r2SCAN+rVV10 run on ZrCp(NMe2)3 adsorbed on amorphous Si3N4 with 4.3 NH2 and 4.3 NH per nm², molecularly adsorbed at 0.86 per nm² (remark: partly dissociated, with a bond stretched by over 18%; one small patch, and a learned potential made the glass; the surface is metastable, as it has a lower form; a bond of the surface opens) finished: shortest Zr(adsorbate)-N(surface) bond length = 2.39 Å, shortest N(adsorbate)-Si(surface) bond length = 1.81 Å, largest change in Zr–N bond distance upon adsorption = 0.468 Å, largest change in Zr–C bond distance upon adsorption = -0.054 Å, largest change in C–N bond distance upon adsorption = 0.031 Å
vdW-DF2 run on ZrCl₄/θ-TaN(0001) with a full monolayer of NH on the next-layer N positions, molecularly adsorbed at 1.12 per nm² (remark: an idealized termination) finished: shortest Zr(adsorbate)-N(surface) bond length = 2.41 Å